Crystal & Space group & Case & Method & Remark & Result \\
\hline
Ag2GeS3 & Cmc21 & under biaxial strain of +1.6% in the (100) plane & PBEsol & doubtful: the gap is so narrow that the bands may be inverted & CBM effective mass 0.10 mₑ \\
intermetallic UCo4In & F-43m & - & LDA & - & magnetic moment 0.00 μ_B/atom \\
uranium nickel germanide (UNi2Ge2) & I4/mmm & - & rVV10 & - & enthalpy of formation -0.39 eV/atom \\
gold nickel phosphide (Au5NiP) & P4/mmm & - & r2SCAN & doubtful & isotropic aggregate V_S 1.236 km s⁻¹; elastic-constant Debye temperature T_D 162.6 K \\
Ru2PdNiSiGe3 & P1 & P1 order with 50% unlike pairs & PBEsol & - & longitudinal sound speed in the polycrystalline material 5.579 km s⁻¹; isotropic aggregate V_S 2.904 km s⁻¹; elastic-constant Debye temperature T_D 399.8 K \\
Hf3NbC2Si2 & P-3m1 & P-3m1 order with 0% unlike pairs & PET-MAD-S 1.6 (machine-learned potential) & - & energy relative to the ordered P3m1 structure 7.301 meV/atom \\
Ti2Sb2TeSe & Imm2 & - & r2SCAN & - & lattice parameter along the a axis 3.701 Å; b 5.658 Å; c-axis length 12.80 Å; mass density 6.762 g cm⁻³; avg. NN distance r_NN 2.737 Å; shortest Te–X distance (X in the first shell) 2.770 Å \\
K2TiPoO6 & Fm-3m & - & PBEsol & - & longitudinal sound speed in the polycrystalline material 7.050 km s⁻¹; isotropic aggregate V_S 4.244 km s⁻¹; elastic-constant Debye temperature T_D 596.7 K \\
Ta6PdPt & Pm-3 & - & r2SCAN & - & lattice parameter along the a axis 5.169 Å; mass density 16.68 g cm⁻³; avg. NN distance r_NN 2.658 Å \\
rhenium platinum oxide (RePt3O6) & Cmmm & at the lattice parameters of MnPt3O6 & r2SCAN+rVV10 & - & density of states N(E) averaged over approximately E_F ± 0.2 eV 0.488 states/eV per atom \\
tin indium selenide (Sn3In2Se6) & P-31m & - & HSE06 & - & calculated bandgap 0.00 eV \\
Cd2TeSO8 & P-4m2 & - & HSE06 & - & mass density 2.612 g cm⁻³; avg. NN distance r_NN 1.707 Å; lattice parameter along the a axis 6.132 Å; c-axis length 8.665 Å; mean Cd-site bond distance (CN = 4) 2.142 Å \\